- (010) K2TlBr3 surface [No. 71], t_film = 9.8 Å: HSE06 electron affinity 1.56 eV